Computed values

DFT (PBE) gives dhcp Pd [P63/mmc] (+2% biaxial strain in the (0001) plane) a lowest ω$_{opt}$(Γ) (< 0 if imaginary) of 56.82 cm^-1. MACE-MPA-0 (machine-learned potential) gives In$_5$GaSbAs$_5$ [P3m1, #156] a lowest ω$_{opt}$(Γ) (< 0 if imaginary) of 25.51 cm^-1. PET-OMAD-S (machine-learned potential) gives Ta2WMoAl12 [Pmmm] a lowest ω$_{opt}$(Γ) (< 0 if imaginary) of -109.0 cm^-1. PET-OMat-S (machine-learned potential) gives Cd$_2$SeTe [P3m1, #156] (+3% biaxial (0001) strain at constant perpendicular cell length) a lowest ω$_{opt}$(Γ) (< 0 if imaginary) of 34.86 cm^-1. PET-OMat-S (machine-learned potential) gives PbMgS2 [P3m1] a lowest ω$_{opt}$(Γ) (< 0 if imaginary) of 39.12 cm^-1. In the lab, GaN (P63mc) shows an electronic permittivity of 5.35 and a refractive index of 2.4 (hexagonal). DFT (PBEsol) gives wurtzite GaN a lowest ω$_{opt}$(Γ) (< 0 if imaginary) of 136.1 cm^-1, an orientationally averaged electronic relative permittivity ε$_r$,∞ of 5.860 and a long-wavelength refractive index n$_∞$ averaged over polarisation directions of 2.421. PET-OMat-S (machine-learned potential) predicts that Fe3GaC [Pm-3m] has a lowest ω$_{opt}$(Γ) (< 0 if imaginary) of 157.3 cm^-1. DFT (r2SCAN) predicts that MgGeN$_2$ [R3m, #160] (-0.75% equibiaxial strain in (0001)) has a lowest ω$_{opt}$(Γ) (< 0 if imaginary) of 160.5 cm^-1. PBE+D3(BJ) gives Bi$_2$Te$_3$ [R$\bar{3}$m, #166] a lowest ω$_{opt}$(Γ) (< 0 if imaginary) of 43.09 cm^-1. MACE-MPA-0 (machine-learned potential) predicts that ScInTe$_2$Se [P2/m, #10] has a lowest ω$_{opt}$(Γ) (< 0 if imaginary) of -43.91 cm^-1. DFT (PBEsol) gives Ti$_3$SnO$_8$ [Immm, #71] (remark: doubtful: two programs disagree under PBEsol) a lowest ω$_{opt}$(Γ) (< 0 if imaginary) of -59.16 cm^-1. PET-MAD-S 1.6+D3(BJ) (machine-learned potential) predicts that Zn$_2$NCl [P3m1, #156] (+2% equibiaxial strain in (0001)) has a lowest ω$_{opt}$(Γ) (< 0 if imaginary) of 80.31 cm^-1.